When the reaction AlMe2Cl → AlMeCl* + Me* (dissociative adsorption) on bare monoclinic HfO2(-111) (1.31 nm² cell) is calculated with transition-state theory on rev-vdW-DF2//r2SCAN+rVV10 (remark: r2SCAN+rVV10 missed its lab check on barriers; a higher saddle may lie on the way; other bonds change too), the log10 of the rate constant of crossing the barrier in s⁻¹ (from the adsorbed state, 100 °C) is 3.6, the log10 of the rate constant of crossing the barrier in s⁻¹ (from the adsorbed state, 200 °C) is 5.5, the log10 of the rate constant of crossing the barrier in s⁻¹ (from the adsorbed state, 300 °C) is 6.8 and the log10 of the rate constant of crossing the barrier in s⁻¹ (from the adsorbed state, 400 °C) is 7.7.

When the reaction O-Zr(MeCp)2(OMe)* + NH3 → O-Zr(MeCp)2(NH2)* + MeOH (co-reactant's ligand exchange; following O-H* + Zr(MeCp)2Me(OMe) → O-Zr(MeCp)2(OMe)* + CH4; the grafted Zr is bonded to one O of the surface) on hydroxylated α-cristobalite SiO2(101) (single silanols, 4.9 OH/nm²) (in-plane supercell area of 1.63 nm²) is calculated with transition-state theory on r2SCAN+rVV10 (remark: this method missed its lab check on barriers; the products lie above the transition state), the log10 of the rate constant of crossing the barrier in s⁻¹ (from the adsorbed state, 300 °C) is 7.1 and the log10 of the rate constant of crossing the barrier in s⁻¹ (from the adsorbed state, 400 °C) is 7.9.

We ran transition-state theory on r2SCAN+rVV10 on the reaction H2O → OH* + H* (dissociative adsorption) on bare Si(100), with buckled dimers (p(2×2)) (1.18 nm² cell) (remark: this method missed its lab check on barriers; the path was followed in a higher electronic state) and found that its log10 of the rate constant of crossing the barrier in s⁻¹ (from the adsorbed state, 100 °C) is 10.3, its log10 of the rate constant of crossing the barrier in s⁻¹ (from the adsorbed state, 200 °C) is 10.7, its log10 of the rate constant of crossing the barrier in s⁻¹ (from the adsorbed state, 300 °C) is 11.0 and its log10 of the rate constant of crossing the barrier in s⁻¹ (from the adsorbed state, 400 °C) is 11.2.

We ran transition-state theory on RPBE//r2SCAN+rVV10 on the reaction NMe2* → NMe* + CH3* (ligand's decomposition on a metal; following HNMe2 → NMe2* + H) on bare Pt(111) (1.07 nm² cell) (remark: not checked against measurements; its electronic state is in doubt) and found that its log10 of the rate constant of crossing the barrier in s⁻¹ (from the start of the path, 100 °C) is -9.4, its log10 of the rate constant of crossing the barrier in s⁻¹ (from the start of the path, 200 °C) is -4.6, its log10 of the rate constant of crossing the barrier in s⁻¹ (from the start of the path, 300 °C) is -1.4 and its log10 of the rate constant of crossing the barrier in s⁻¹ (from the start of the path, 400 °C) is 0.8.

We ran transition-state theory on rev-vdW-DF2//r2SCAN+rVV10 on the reaction O-Ta(NtBu)(NEt2)2* + H2O → O-Ta(NtBu)(NEt2)(OH)* + HNEt2 (co-reactant's ligand exchange; following O-H* + Ta(NtBu)(NEt2)3 → O-Ta(NtBu)(NEt2)2* + HNEt2; the grafted Ta is bonded to one O and two OH of the surface) on hydroxylated Al2O3(0001) of the α phase, with 15.3 bridging OH groups per nm² (in-plane supercell area of 1.37 nm²) (remark: r2SCAN+rVV10 missed its lab check on barriers; a higher saddle may lie on the way; a lower path may exist) and found that its log10 of the rate constant of crossing the barrier in s⁻¹ (from the adsorbed state, 300 °C) is 1.6 and its log10 of the rate constant of crossing the barrier in s⁻¹ (from the adsorbed state, 400 °C) is 3.2.

When the reaction OH* → O* + H* (ligand's decomposition on a metal; following H2O → OH* + H) on unpassivated Co(0001) surface (A = 0.84 nm² per surface cell) is calculated with transition-state theory on r2SCAN+rVV10 (remark: not checked against measurements), the log10 of the rate constant of crossing the barrier in s⁻¹ (100 °C) is -0.5, the log10 of the rate constant of crossing the barrier in s⁻¹ (200 °C) is 2.3, the log10 of the rate constant of crossing the barrier in s⁻¹ (300 °C) is 4.2 and the log10 of the rate constant of crossing the barrier in s⁻¹ (400 °C) is 5.5.

We ran transition-state theory on HSE06-D3(BJ)//r2SCAN+rVV10 on the reaction B(C2H5)3(g) → B(C2H5)2* + C2H5* (dissociative adsorption; B(C2H5)2 goes to the N atom and C2H5 to the Ga atom) at two bonded surface atoms (bare Ga and bare N) on bare GaN (11-20) surface (in-plane supercell area of 1.14 nm²) (remark: r2SCAN+rVV10 missed its lab check on barriers) and found that its log10 of the rate constant of crossing the barrier in s⁻¹ (from the adsorbed state, 700 °C) is 11.0, its log10 of the rate constant of crossing the barrier in s⁻¹ (from the adsorbed state, 900 °C) is 11.4 and its log10 of the rate constant of crossing the barrier in s⁻¹ (from the adsorbed state, 1100 °C) is 11.7.

When the reaction ZnEt* → Zn* + Et* (further dissociation; following ZnEt2 → ZnEt* + Et*; the grafted Zn is bonded to three Rh of the surface) on bare Rh(111) (0.99 nm² cell) is calculated with transition-state theory on rev-vdW-DF2//r2SCAN+rVV10 (remark: not checked against measurements; its electronic state is in doubt; r2SCAN+rVV10's magnetism here may be an artefact), the log10 of the rate constant of crossing the barrier in s⁻¹ (100 °C) is 6.9, the log10 of the rate constant of crossing the barrier in s⁻¹ (200 °C) is 7.9, the log10 of the rate constant of crossing the barrier in s⁻¹ (300 °C) is 8.5 and the log10 of the rate constant of crossing the barrier in s⁻¹ (400 °C) is 8.9.

We ran transition-state theory on r2SCAN+rVV10 on the etch step (*N)3Si(NH2) + HF(g) + HF(g) → (*N)3SiF + HF(g) + NH3(g) (HF replacing NH2, with a second HF as the proton's relay) on a-Si3N4 surface at coverages of 4.3 nm⁻² for NH2 and 4.3 nm⁻² for NH (initial coordination shell of the reacting Si: 4 N at 1.72, 1.75, 1.77 and 1.77 Å, scissile bond 1.72 Å, supercell area 1.16 nm²) (remark: this method missed its lab check on barriers; a higher saddle may lie on the way; a proton is already shared or passed in the adsorbed state; its edge-sharing tetrahedra may be unusually reactive; one patch of a glass that a learned potential made; one site of one small amorphous model; the saddle covers only a later part of the step; the surface is metastable, as it has a lower form) and found that its log10 of the rate constant of crossing the barrier in s⁻¹ (from the adsorbed state, 25 °C) is -6.3, its log10 of the rate constant of crossing the barrier in s⁻¹ (from the adsorbed state, 250 °C) is 2.2 and its log10 of the rate constant of crossing the barrier in s⁻¹ (from the adsorbed state, 600 °C) is 6.8.

We ran transition-state theory on rev-vdW-DF2//r2SCAN+rVV10 on the reaction MoO2Cl2 → MoO2Cl* + Cl* (dissociative adsorption) on clean anatase TiO2(101) surface (A = 1.16 nm² per surface cell) (remark: r2SCAN+rVV10 missed its lab check on barriers; a lower path may exist) and found that its log10 of the rate constant of crossing the barrier in s⁻¹ (from the adsorbed state, 100 °C) is 10.1.

We ran transition-state theory on r2SCAN+rVV10 on the reaction NH3(g) → NH2* + H* (dissociative adsorption; NH2 goes to the In atom and H to the N atom) at two bonded surface atoms (bare In and bare N) on bare GaN(10-10) (A = 1.32 nm² per surface cell) (remark: this method missed its lab check on barriers) and found that its log10 of the rate constant of crossing the barrier in s⁻¹ (from the adsorbed state, 700 °C) is 9.4, its log10 of the rate constant of crossing the barrier in s⁻¹ (from the adsorbed state, 900 °C) is 10.1 and its log10 of the rate constant of crossing the barrier in s⁻¹ (from the adsorbed state, 1100 °C) is 10.5.

When the reaction O-Zr(NMe2)3* → O-ZrH(NMe2)2* + MeN=CH2 (β-hydride elimination; following O-H* + Zr(NMe2)4 → O-Zr(NMe2)3* + HNMe2; the grafted Zr is bonded to two O of the surface) on hydroxylated monoclinic ZrO2(-111), with 4.5 bridging OH per nm² (1.33 nm² cell) is calculated with transition-state theory on rev-vdW-DF2//r2SCAN+rVV10 (remark: not checked against measurements; the products lie above the transition state), the log10 of the rate constant of crossing the barrier in s⁻¹ (100 °C) is -10.7, the log10 of the rate constant of crossing the barrier in s⁻¹ (200 °C) is -5.8, the log10 of the rate constant of crossing the barrier in s⁻¹ (300 °C) is -2.6 and the log10 of the rate constant of crossing the barrier in s⁻¹ (400 °C) is -0.3.

When the reaction InMe3 → InMe2* + Me* (dissociative adsorption) on bare Al(111) (1.10 nm² cell) is calculated with transition-state theory on r2SCAN+rVV10 (remark: this method missed its lab check on barriers), the log10 of the rate constant of crossing the barrier in s⁻¹ (from the adsorbed state, 100 °C) is 11.6, the log10 of the rate constant of crossing the barrier in s⁻¹ (from the adsorbed state, 200 °C) is 11.8, the log10 of the rate constant of crossing the barrier in s⁻¹ (from the adsorbed state, 300 °C) is 11.9 and the log10 of the rate constant of crossing the barrier in s⁻¹ (from the adsorbed state, 400 °C) is 12.0.

When the reaction AsH* → As* + H* (decomposition of an adsorbed fragment; the group's H moves to a surface Si atom that is two bonds from its site) bridging the two atoms of one dimer (Si and Si) on otherwise clean Si0.5Ge0.5(001)-2×1 with its in-plane lattice constant fixed to that of Si (strain −2.0%) (A = 2.36 nm² per surface cell) is calculated with transition-state theory on HSE06-D3(BJ)//r2SCAN+rVV10 (remark: r2SCAN+rVV10 missed its lab check on barriers; one random arrangement of the alloy), the log10 of the rate constant of crossing the barrier in s⁻¹ (400 °C) is 7.4, the log10 of the rate constant of crossing the barrier in s⁻¹ (600 °C) is 8.6, the log10 of the rate constant of crossing the barrier in s⁻¹ (800 °C) is 9.4 and the log10 of the rate constant of crossing the barrier in s⁻¹ (1000 °C) is 10.0.

We ran transition-state theory on HSE06-D3(BJ)//r2SCAN+rVV10 on the reaction N-AlMeCl* + NH2 → N-AlCl(NH2)* + Me (ligand's substitution by a radical; following N-H* + AlMe2Cl → N-AlMeCl* + CH4; the grafted Al is bonded to one N and one NH2 of the surface) on (10-10) face of AlN with all outermost Al singly NH2-terminated and all outermost N singly H-terminated (in-plane supercell area of 0.93 nm²) (remark: not checked against measurements) and found that its log10 of the rate constant of crossing the barrier in s⁻¹ (from the adsorbed state, 300 °C) is 1.1 and its log10 of the rate constant of crossing the barrier in s⁻¹ (from the adsorbed state, 400 °C) is 2.4.

We ran transition-state theory on r2SCAN+rVV10 on the reaction F* + H* → HF(g) (recombinative desorption) at neighbouring atoms of two dimers in one row (Ge-F and Sn-H) on hydrogen-passivated (2×1) reconstruction of the germanium (001) surface, outside the reaction site (A = 2.56 nm² per surface cell) (remark: this method missed its lab check on barriers) and found that its log10 of the rate constant of crossing the barrier in s⁻¹ (300 °C) is -0.5, its log10 of the rate constant of crossing the barrier in s⁻¹ (400 °C) is 1.5 and its log10 of the rate constant of crossing the barrier in s⁻¹ (500 °C) is 3.0.

We ran transition-state theory on rev-vdW-DF2//r2SCAN+rVV10 on the reaction SiH4 → SiH3* + H* (dissociative adsorption) on bare Au(111) (1.16 nm² cell) (remark: r2SCAN+rVV10 missed its lab check on barriers) and found that its log10 of the rate constant of crossing the barrier in s⁻¹ (from the adsorbed state, 300 °C) is 7.5 and its log10 of the rate constant of crossing the barrier in s⁻¹ (from the adsorbed state, 400 °C) is 8.1.

We ran transition-state theory on RPBE//r2SCAN+rVV10 on the ligand transfer F* + AlCl(CH3)2 → CH3* + AlFCl(CH3), which hands CH3 to a top Sc atom (originally bonded to 6 F) on six-coordinated surface site of ScF3(100) (surface area of 1.62 nm² per cell) (remark: r2SCAN+rVV10 missed its lab check on barriers; a higher saddle may lie on the way; the products lie above the transition state) and found that its log10 of the rate constant of crossing the barrier in s⁻¹ (from the start of the path, 150 °C) is 5.8, its log10 of the rate constant of crossing the barrier in s⁻¹ (from the start of the path, 250 °C) is 7.1 and its log10 of the rate constant of crossing the barrier in s⁻¹ (from the start of the path, 350 °C) is 7.9.

We ran transition-state theory on ωB97M-V//r2SCAN+rVV10 on the reaction SiCl3* → SiCl2* + Cl* (further dissociation; following Si2Cl6 → SiCl3* + SiCl3*; the grafted Si is bonded to one O of the surface; SiCl3 = trichlorosilyl) on bare (10-10) surface of wurtzite ZnO (A = 1.34 nm² per surface cell) (remark: not checked against measurements) and found that its log10 of the rate constant of crossing the barrier in s⁻¹ (100 °C) is 6.6, its log10 of the rate constant of crossing the barrier in s⁻¹ (200 °C) is 7.8, its log10 of the rate constant of crossing the barrier in s⁻¹ (300 °C) is 8.6 and its log10 of the rate constant of crossing the barrier in s⁻¹ (400 °C) is 9.2.

We ran transition-state theory on ωB97M-V//r2SCAN+rVV10 on the ligand transfer F* + BCl3 → Cl* + BFCl2, which hands Cl to a top Cd atom (originally bonded to 7 F) on (111)-oriented CdF2 surface (surface area of 1.50 nm² per cell) (remark: r2SCAN+rVV10 missed its lab check on barriers; a barrierless path may exist; the saddle may be that of another motion) and found that its log10 of the rate constant of crossing the barrier in s⁻¹ (from the adsorbed state, 150 °C) is 10.6, its log10 of the rate constant of crossing the barrier in s⁻¹ (from the adsorbed state, 250 °C) is 11.0 and its log10 of the rate constant of crossing the barrier in s⁻¹ (from the adsorbed state, 350 °C) is 11.3.

We ran transition-state theory on RPBE//r2SCAN+rVV10 on the reaction PH2* + H* → PH* + H2(g) (elimination from an adsorbed fragment; the group's H leaves with the other site's H) at the two atoms of one dimer (Ge-PH2 and Ge-H) on hydrogen-passivated (2×1) reconstruction of the germanium (001) surface, outside the reaction site (A = 2.56 nm² per surface cell) (remark: not checked against measurements) and found that its log10 of the rate constant of crossing the barrier in s⁻¹ (300 °C) is -1.4, its log10 of the rate constant of crossing the barrier in s⁻¹ (400 °C) is 0.9 and its log10 of the rate constant of crossing the barrier in s⁻¹ (500 °C) is 2.6.

We ran transition-state theory on r2SCAN+rVV10 on the reaction Zn(CH3)2(g) → ZnCH3* + CH3* (dissociative adsorption; ZnCH3 goes to the P atom and CH3 to the In atom) at two top atoms that face each other across a trough (bare In and bare P) on bare InP(110) (A = 1.47 nm² per surface cell) (remark: this method missed its lab check on barriers) and found that its log10 of the rate constant of crossing the barrier in s⁻¹ (from the adsorbed state, 400 °C) is 11.4, its log10 of the rate constant of crossing the barrier in s⁻¹ (from the adsorbed state, 550 °C) is 11.7 and its log10 of the rate constant of crossing the barrier in s⁻¹ (from the adsorbed state, 700 °C) is 12.0.

When the reaction O-H* + AlMe3 → O-AlMe2* + CH4 (first ligand exchange) on 4H-SiC(0001), with one OH on each top Si atom (in-plane supercell area of 0.98 nm²) is calculated with transition-state theory on HSE06-D3(BJ)//r2SCAN+rVV10 with a ωB97M-V cluster correction (remark: r2SCAN+rVV10 missed its lab check on barriers; a lower path may exist; on the hexagonally stacked one of this polytype's two terraces), the log10 of the rate constant of crossing the barrier in s⁻¹ (from the adsorbed state, 300 °C) is 7.6 and the log10 of the rate constant of crossing the barrier in s⁻¹ (from the adsorbed state, 400 °C) is 8.3.

We ran transition-state theory on RPBE//r2SCAN+rVV10 on the ligand transfer F* + AlH(CH3)2 → H* + AlF(CH3)2, which hands H to a top Al atom (originally bonded to 6 F) on 6-coordinate surface site on α-AlF3(01-12) (surface area of 1.92 nm² per cell) (remark: r2SCAN+rVV10 missed its lab check on barriers; a higher saddle may lie on the way; a lower path may exist) and found that its log10 of the rate constant of crossing the barrier in s⁻¹ (from the start of the path, 150 °C) is 1.9, its log10 of the rate constant of crossing the barrier in s⁻¹ (from the start of the path, 250 °C) is 4.1 and its log10 of the rate constant of crossing the barrier in s⁻¹ (from the start of the path, 350 °C) is 5.6.